First-principles data

r2SCAN predicts that rhombohedral Cr2GeN (R-3m) has a mean Bader charge (Cr) of 1.14 e, a mean Bader charge (Ge) of -0.65 e and a mean Bader charge (N) of -1.62 e.
r2SCAN gives Y2CrPt9 (P4/mmm) an energy of formation of -0.79 eV per atom.
r2SCAN predicts that orthorhombic Mn2Pd3Cu (Pmmm) has a shear modulus of 63.7 GPa, a Young's modulus of 168 GPa, a Poisson ratio of 0.31, a density of 9.57 g/cm³, a hydrostatic bulk modulus of 151 GPa and a universal anisotropy index of 1.3.
r2SCAN predicts that trigonal ordered Hf0.5Ti1.5BiAs (P3m1) has a nearest neighbours (Ti–As) of 2.55 Å, a nearest neighbours (Hf–As) of 2.64 Å and a nearest neighbours (Ti–Bi) of 2.90 Å.
r2SCAN predicts that cubic SrHfF6 (Fm-3m) has an energy of formation of -4.13 eV per atom.
r2SCAN+rVV10 gives the 121Sb Mössbauer spectrum of FeSb2F12 (P-1) an isomer shift against InSb (Sb) of 9.65 mm/s, a quadrupole coupling (Sb) of -2.19 mm/s, a field gradient Vzz (Sb) of 5.01 ×10²¹ V/m² and a field gradient's asymmetry (Sb) of 0.26.
r2SCAN gives ZrTi2Rh3 (P4/mmm) an interband ε2 (3 eV) of 19 and an interband ε2 (5 eV) of 12.
r2SCAN predicts that tetragonal Ca6AgGa (I4/mmm) has a mean Bader basin volume (Ca) of 28.9 Å³, a mean Bader basin volume (Ag) of 46.4 Å³ and a mean Bader basin volume (Ga) of 48.7 Å³.
r2SCAN+rVV10 gives triclinic C19H14NP (P-1) a hole mass (at 5° from a) of 9.3 m_e, a hole mass (at 15° from [01−1]) of 21 m_e and a hole mass (at 18° from [111]) of 45 m_e.
r2SCAN predicts that Hf2NbGa2 (P4/mbm) has a plasma frequency of 3.03 eV, a rms Fermi velocity of 3.04 ×10⁵ m/s, a resistivity times mean free path of 17.3 ×10⁻¹⁶ Ω m², a lowest plasma frequency of 2.97 eV, a highest plasma frequency of 3.13 eV and a resistivity times mean free path along best axis of 16.4 ×10⁻¹⁶ Ω m².
r2SCAN+rVV10 shifted to the HSE06 gap gives monoclinic RbSbOSe (Cc) a refractive index at 589 nm (nearly perpendicular to the bc plane) of 2.21, a refractive index at 589 nm (along b) of 2.27 and a refractive index at 589 nm (at 5° from c) of 2.53.
r2SCAN predicts that monoclinic Sc6BS5 (C2/m) has an energy of formation of -1.93 eV per atom.
r2SCAN predicts that TaMo5 (P4/mmm) has a reflectance (450 nm) of 59 %, a reflectance (550 nm) of 58 %, a reflectance (633 nm) of 58 % and a reflectance (650 nm) of 59 %.
r2SCAN gives Ti2TaRh5 (Pbam) an interband ε2 (0.5 eV) of 75, an interband ε2 (0.75 eV) of 54, an interband ε2 (1 eV) of 39, an interband ε2 (1.25 eV) of 38, an interband ε2 (1.5 eV) of 34 and an interband ε2 (2 eV) of 29.
r2SCAN gives hexagonal LaPtGa (P-6m2) a mean Bader basin volume (La) of 21.7 Å³, a mean Bader basin volume (Pt) of 27.7 Å³ and a mean Bader basin volume (Ga) of 19.2 Å³.
r2SCAN predicts that tetragonal Hf3Pt12Ga (P4/mmm) has an absorption of a small sphere in water (400 to 700 nm) of 7.9 μm²/μm³ and an absorption of a small sphere in water (700 to 1350 nm) of 2.1 μm²/μm³.